First-principles data

The reaction HfCp(NMe2)3 → C11H22HfN3* + H* (by C-H scission; HfCp(NMe2)3 = (cyclopentadienyl)tris(dimethylamido)hafnium) at a full inhibitor layer of 1-hexyne (bound by BuCCH → C6H9* + ½ H2; 6.1 per nm²) on clean Cu(111) (1.48 nm² cell, gas at 10 Pa) was studied in transition-state theory on rev-vdW-DF2//r2SCAN+rVV10 (remark: not checked against measurements; a surface atom is drawn up, over an unknown barrier; from a constrained structure, not a true saddle; with estimated vibrations), where its Arrhenius activation energy of the reaction from the adsorbed state at 250 °C equals 4.68 eV, its log10 of the rate constant from the adsorbed state in s⁻¹ at 250 °C equals -32.4 and its base-10 logarithm of the reactive sticking coefficient, 250 °C equals -48.5.